Simulation summary

Compound & Space group & Functional & Remark & Total-energy difference E − E_P63/mmc [meV per atom] \\
\hline
w-BN & P63mc & RPA@r²SCAN & - & 9.75 \\
V2AlC & No. 160 & WC & doubtful: it includes the strain energy of another functional's geometry & 13.49 \\
MgHf2C & No. 160 & HSE & doubtful: it includes the strain energy of another functional's geometry & 12.63 \\
VIr3 & No. 59 & HSE & doubtful: it includes the strain energy of another functional's geometry & 70.43 \\